Calculated properties

Compound & Space group & Theory & Remark & Result & lab value \\
\hline
ordered CaSe0.5S0.5 & P4/nmm & DFT (r2SCAN) & - & band gap pressure coefficient -43.9 meV/GPa; calculated dE_g/d ln V 2.46 eV; calculated volume deformation potential of the minimum direct band gap 2.46 eV; hydrostatic bulk modulus 56.0 GPa & - \\
BaClO2Sb & Cmcm & DFT (r2SCAN) & - & band gap pressure coefficient 38.0 meV/GPa; calculated dE_g/d ln V -1.63 eV; calculated volume deformation potential of the minimum direct band gap -1.86 eV; hydrostatic bulk modulus 42.8 GPa & - \\
CdGaPS & R3m & DFT (r2SCAN) & - & band gap pressure coefficient 80.8 meV/GPa; calculated dE_g/d ln V -5.83 eV; calculated volume deformation potential of the minimum direct band gap -5.83 eV; hydrostatic bulk modulus 72.1 GPa & - \\
Cs3CdBr5 & I4/mcm & r2SCAN+rVV10 & - & band gap pressure coefficient 53.0 meV/GPa; calculated dE_g/d ln V -0.72 eV; calculated volume deformation potential of the minimum direct band gap -0.71 eV; hydrostatic bulk modulus 13.5 GPa & - \\
RhSbSe & P213 & DFT (r2SCAN) & - & band gap pressure coefficient 9.2 meV/GPa; calculated dE_g/d ln V -1.12 eV; calculated volume deformation potential of the minimum direct band gap -0.98 eV; hydrostatic bulk modulus 123 GPa & - \\
F6MgMn & R-3 & r2SCAN+U & - & band gap pressure coefficient 44.1 meV/GPa; calculated dE_g/d ln V -1.23 eV; calculated volume deformation potential of the minimum direct band gap -1.23 eV; logarithmic derivative of the magnetic moment with respect to volume 0.01; hydrostatic bulk modulus 27.9 GPa & - \\
Ba2OS & Pmn21 & r2SCAN+rVV10 & - & band gap pressure coefficient -33.4 meV/GPa; calculated dE_g/d ln V 1.75 eV; calculated volume deformation potential of the minimum direct band gap 1.75 eV; hydrostatic bulk modulus 52.5 GPa & - \\
Ba2Cu2CoO2S2 & I4/mmm & DFT (r2SCAN) & - & band gap pressure coefficient 43.9 meV/GPa; calculated dE_g/d ln V -3.65 eV; calculated volume deformation potential of the minimum direct band gap -3.65 eV; logarithmic derivative of the magnetic moment with respect to volume 0.11; hydrostatic bulk modulus 83.3 GPa & - \\
HfLa2O5 & Pnma & DFT (r2SCAN) & - & band gap pressure coefficient 23.8 meV/GPa; calculated dE_g/d ln V -2.90 eV; calculated volume deformation potential of the minimum direct band gap -2.81 eV; hydrostatic bulk modulus 122 GPa & - \\
N2S3Sm4 & C2/m & DFT (r2SCAN) & 4f levels left out & band gap pressure coefficient -42.3 meV/GPa; calculated dE_g/d ln V 3.25 eV; calculated volume deformation potential of the minimum direct band gap 3.58 eV; hydrostatic bulk modulus 76.9 GPa & - \\
Ba5S6Sn & C2/m & r2SCAN+rVV10 & - & band gap pressure coefficient -93.1 meV/GPa; calculated dE_g/d ln V 4.50 eV; calculated volume deformation potential of the minimum direct band gap 4.30 eV; hydrostatic bulk modulus 48.3 GPa & - \\
tetragonal spinel Cr2FeO4 & - & r2SCAN+U & - & band gap pressure coefficient -0.8 meV/GPa; calculated dE_g/d ln V 0.16 eV; calculated volume deformation potential of the minimum direct band gap 0.29 eV; logarithmic derivative of the magnetic moment with respect to volume 0.23; hydrostatic bulk modulus 193 GPa & Cr2FeO4 (phase not stated): bulk modulus = 203.3 GPa (293 K, cubic, from single-crystal elastic constants) \\
B4H16NaY & Cmcm & DFT (r2SCAN) & - & band gap pressure coefficient -310 meV/GPa; calculated dE_g/d ln V 2.27 eV; calculated volume deformation potential of the minimum direct band gap 2.63 eV; hydrostatic bulk modulus 7.3 GPa & - \\
ordered ZnSe0.5S0.5 & R3m & DFT (r2SCAN) & - & band gap pressure coefficient 56.0 meV/GPa; calculated dE_g/d ln V -3.98 eV; calculated volume deformation potential of the minimum direct band gap -3.98 eV; hydrostatic bulk modulus 71.1 GPa & - \\
CoO4S & Cmcm & r2SCAN+U & - & band gap pressure coefficient -2.9 meV/GPa; calculated dE_g/d ln V 0.22 eV; calculated volume deformation potential of the minimum direct band gap 0.21 eV; logarithmic derivative of the magnetic moment with respect to volume 0.01; hydrostatic bulk modulus 77.5 GPa & - \\
In2Se3Zr & P21/m & r2SCAN+rVV10 & - & band gap pressure coefficient -147 meV/GPa; calculated dE_g/d ln V 3.25 eV; hydrostatic bulk modulus 22.1 GPa & - \\
Ba(O2)F & Cm & DFT (r2SCAN) & - & band gap pressure coefficient -128 meV/GPa; calculated dE_g/d ln V 3.31 eV; calculated volume deformation potential of the minimum direct band gap 4.11 eV; logarithmic derivative of the magnetic moment with respect to volume 0.08; hydrostatic bulk modulus 25.8 GPa & - \\
MgSb2Te4 & C2/m & r2SCAN+rVV10 & - & band gap pressure coefficient -19.0 meV/GPa; calculated dE_g/d ln V 0.67 eV; hydrostatic bulk modulus 35.1 GPa & - \\
BaO8S2Zn & P-3 & DFT (r2SCAN) & - & band gap pressure coefficient 101 meV/GPa; calculated dE_g/d ln V -4.63 eV; calculated volume deformation potential of the minimum direct band gap -4.80 eV; hydrostatic bulk modulus 46.0 GPa & - \\
CsGeI3 & R3m & r2SCAN+rVV10 & - & band gap pressure coefficient -381 meV/GPa; calculated dE_g/d ln V 5.16 eV; calculated volume deformation potential of the minimum direct band gap 5.16 eV; hydrostatic bulk modulus 13.5 GPa & - \\
C4N4NiTl2 & P21/c & DFT (r2SCAN) & - & band gap pressure coefficient -138 meV/GPa; calculated dE_g/d ln V 2.55 eV; calculated volume deformation potential of the minimum direct band gap 1.85 eV; hydrostatic bulk modulus 18.4 GPa & - \\
C18H12CrF6 & P-1 & r2SCAN+rVV10 & - & band gap pressure coefficient 43.5 meV/GPa; calculated dE_g/d ln V -0.54 eV; calculated volume deformation potential of the minimum direct band gap -0.60 eV; hydrostatic bulk modulus 12.4 GPa & - \\
C21H28Cl6O3 & P1 & r2SCAN+rVV10 & - & band gap pressure coefficient 6.2 meV/GPa; calculated dE_g/d ln V -0.07 eV; calculated volume deformation potential of the minimum direct band gap -0.17 eV; hydrostatic bulk modulus 11.5 GPa & - \\
MgIn2VO6 & P1 & r2SCAN+U & - & band gap pressure coefficient -10.8 meV/GPa; calculated dE_g/d ln V 1.66 eV; calculated volume deformation potential of the minimum direct band gap 1.54 eV; logarithmic derivative of the magnetic moment with respect to volume 0.39; hydrostatic bulk modulus 154 GPa & - \\